formula, system, functional, remark, result
a free-standing (-111) film of 6 cation layers cut from monoclinic (P21/c) HfO2, "with 2 H2O taken up on each face, doped with 2 Al for Hf and 1 O vacancy per 44 Å² cell, dopants in the second cation layer", r²SCAN+rVV10, not checked against measurements; sensitive to the arrangement of H; the k-mesh can miss a band edge, dopant-side surface ionization potential 6.09 eV; ionization energy (IE) on the side opposite the dopants 6.48 eV; surface electron affinity on the side of the slab closer to the dopants 1.42 eV; electron affinity of the far surface 1.81 eV; calculated Eg (counting any surface states) 4.67 eV
single Rh adatom on a pseudomorphic Rh bilayer on the Cu(111) surface, -, r²SCAN+rVV10, probably depends on the cell's size; the slab's magnetism may be an artefact; the added element's arrangement is assumed, shortest distance to an Rh atom at the transition state of the lowest-barrier hop 2.46 angstrom; vertical distance above the clean surface's outermost atom at the saddle of the minimum-barrier hop 1.44 angstrom; Bader charge at the transition state of the lowest-barrier hop -0.01 e; magnitude of the adatom's Hirshfeld magnetic moment (spin only) at the easiest hop's transition state 0.46 Bohr magnetons